First-principles data

compound; space group; case; functional; remark; result
BaGa₂Pt₂Sn₄Sr; Amm2; -; rMS-RPBEl; -; theoretical band gap 0.0 eV
Fe₅Mo; C2/m; on the lattice of MoCr5; GGA-PBEsol; without LO-TO splitting; highest optical phonon frequency at Γ 301 cm^-1
CaSr₂Te₃; P3̄m1; -; SCAN; -; mean atomic volume 36 Å³/atom
Pb2GeTe2F2; P-4m2; on the lattice of Ba2GeTe2F2; r2SCAN meta-GGA; -; wavenumber of the lowest-lying optical phonon at the Brillouin zone centre (negative if imaginary) -71.96 cm^-1
Mn₂PtSn; F4̄3m; -; GGA-PBEsol; "not the ground state; without LO-TO splitting"; highest optical phonon frequency at Γ 202 cm^-1
CoMnSe₄Zn₂; P4̄2m; -; r2SCAN meta-GGA; doubtful: the cells may be in different spin or electronic states, so their differences needn't come from the stated change; "D_calc 5.020 g/cm3; ⟨d_NN⟩ 2.489 angstrom; length of lattice vector a 5.732 angstrom; lattice parameter c 5.643 angstrom; mean bond length at the Co site for 4-fold coordination 2.471 angstrom"
AuKTe; P6₃/mmc; -; r2SCAN meta-GGA; -; E_f -0.8 eV per atom
C₂CoSc; Amm2; -; SevenNet-l3i5 (machine-learned potential); -; wavenumber of the lowest-lying optical phonon at the Brillouin zone centre (negative if imaginary) 185.8 cm^-1
KNa₃Te₂; P4̄m2; -; HSE06 hybrid DFT; -; theoretical band gap 2.8 eV
CrB-type calcium monosilicide; Cmcm; -1% uniaxial strain along [100]; r2SCAN meta-GGA; -; "average DOS within approximately ±0.2 eV of the Fermi level 0.386 states/eV per atom; ⟨v_F⟩ 3.894 10⁵ m/s; Drude plasma energy ħω_p averaged over directions 2.799 eV; orientationally averaged ρλ figure of merit 30.20 10⁻¹⁶ Ω m²; strain energy 0.677 meV/atom; axial stress under uniaxial loading (tensile positive) -0.908 GPa"
BrClH₂O₂Pb₂; P3m1; -; SevenNet-0 (machine-learned potential); -; mean atomic volume 20 Å³/atom
Br₆CaPb₂; R3̄m; -; SOGGA; -; conduction-band effective mass 0.41 mₑ